Simulation summary

compound	symmetry	system	functional	remark	result
MoZn7Ge8As12P4	P1	-	DFT-r2SCAN	-	net magnetic moment μ 0.00 μB/atom
MgCdSi2As4	I-4	-	DFT-r2SCAN	-	formation energy per atom -0.31 eV atom⁻¹
CaFeO(AsO4)	C2/c	-	r2SCAN+U	-	density 4.28 g/cm^3; decomposition energy (negative if stable) 12 meV/atom
HfBi	P4/nmm	-	r2SCAN+rVV10	-	net magnetic moment μ 0.00 μB/atom
MgNiIr	Imma	-	r2SCAN+rVV10	-	density 10.63 g/cm^3; decomposition energy (negative if stable) 18 meV/atom; E_coh per atom 5.01 eV atom⁻¹; electronic DOS g(E_F) 0.70 per eV per atom
BaMg8Cd3S12	P1	-	r2SCANh	-	calculated smallest direct band-gap energy E_g,dir 3.63 eV; calculated band gap with SOC 3.54 eV; density 3.00 g/cm^3; decomposition energy (negative if stable) 72 meV/atom
orthorhombic Ru2Si3	-	P_{i}	DFT-r2SCAN	may include the filling of a band, with the framework broken	binding energy for single-P insertion -3.26 eV
NbPdB	Pnma	-	DFT-r2SCAN	-	cell volume per atom 12.6 Å³/atom
Ni3ZnSi2	P1	-	DFT-r2SCAN	-	G 78 GPa; modulus of elasticity in tension 205 GPa
Mg2Zn3Se5	I-4m2	-	r2SCAN+rVV10	-	A({001})/A_total from the Wulff construction 3.2 %
SmIrIn2	Cmcm	-	DFT-r2SCAN	4f moments left out	net magnetic moment μ 0.00 μB/atom
Zr5TaC6	C2/m	-	DFT-r2SCAN	-	net magnetic moment μ 0.00 μB/atom
Fe2P-type Pt2Ge	P-62m	compare: structure	LDA against the same structure relaxed again	-	relative energy ΔE_LDA with respect to the trial's reported lower-energy structure 34 meV/atom
TiMoB	Cmcm	-	r2SCAN+rVV10	-	cell volume per atom 12.1 Å³/atom
Zn3Al24O40	Cm	-	DFT-r2SCAN	-	cell volume per atom 9.4 Å³/atom
Fe2Te4O11	P21/c	-	r2SCAN+U	-	net magnetic moment μ 0.00 μB/atom
FeNiCuGe2(11-20) surface	P3m1	-	DFT-r2SCAN	-	specific surface energy 1.31 J/m2
Ca5Al2Si3O14	P1	-	DFT-r2SCAN	-	density 2.89 g/cm^3; decomposition energy (negative if stable) 66 meV/atom; E_coh per atom 6.23 eV atom⁻¹
Cs2CoSiO4	I-4	-	r2SCAN+U	-	density 5.02 g/cm^3; decomposition energy (negative if stable) 21 meV/atom
Pr2NiRu	P21/m	-	DFT-r2SCAN	4f moments left out	net magnetic moment μ 0.00 μB/atom
Sr3Ga2O6	R-3	-	r2SCAN+rVV10	-	density 4.69 g/cm^3; decomposition energy (negative if stable) 56 meV/atom; E_coh per atom 5.30 eV atom⁻¹
Cs3GaO3	C2/m	-	DFT-r2SCAN	-	cell volume per atom 23.4 Å³/atom
SrAg3As2	C2/m	-	r2SCAN+rVV10	-	G 26 GPa; modulus of elasticity in tension 69 GPa
Nb7Te6(1 1 0) surface	P-1	-	the study of adsorption in HSE06+D4 (starting from r2SCAN's structures)	-	adsorption energy ΔE_H calculated with HSE06+D4 -0.39 eV
Sr3Ni4As4	Immm	-	r2SCAN+rVV10	-	largest atomic magnetic moment 0.49 μB; μ_0M 0.00 T; absolute spin polarisation at the Fermi level 0.00 %; FM stabilisation energy against the most favourable competing order -7 meV per magnetic atom
Sr2DyRuO6	P21/c	-	DFT-r2SCAN	-	formation energy per atom -2.74 eV atom⁻¹
HgZn3Te4	Pmn21	-	DFT-r2SCAN	-	G 21 GPa; modulus of elasticity in tension 56 GPa
Tb2(CN2)3	C2/m	-	DFT-HSE06	4f levels left out	calculated VBM–CBM gap 3.58 eV
Sc4Hf3O12	P-1	-	DFT-r2SCAN	-	formation energy per atom -3.82 eV atom⁻¹
YAg6Si2	P4/mmm	-	DFT-r2SCAN	-	bulk modulus 103 GPa
Na3LiGa4Se6	C2/m	-	DFT-HSE06	-	calculated VBM–CBM gap 2.21 eV
MnNb2O6	Pbcn	-	DFT-HSE06	-	net magnetic moment μ 0.00 μB/atom